[r2SCAN with semicore states] amorphous InGaZnO4 of low density (4.75 g/cm³), O atom (bonded to 1 In, 1 Ga and 2 Zn at 1.91 to 2.14 Å), defect-free, quenched sample 2 (remark: such values missed their lab check; a learned potential made the glass; the sign means little, as η is near 1): ¹⁷O quadrupolar coupling constant C_Q = -1.36 MHz